Computed values

r2SCAN ΔSCF predicts that an interstitial F atom paired with O-site Cl in monoclinic ZrO$_2$ (charge 0, on the O site with 3 Zr at 2.05 to 2.16 Å, atom: Zr with 6 O at 2.05 to 2.34 Å, 1 F at 2.35 Å and 1 Cl at 2.90 Å, 2.2 Å from the defect) (remark: such values missed their lab check, which had only other elements) has a Zr 3d core-level binding energy shift from the defect-free crystal of 0.34 eV, an initial-state contribution to the Zr 3d core-level shift relative to the perfect crystal of 0.41 eV and a screening contribution to the Zr 3d binding-energy shift with respect to the pristine crystal of -0.07 eV.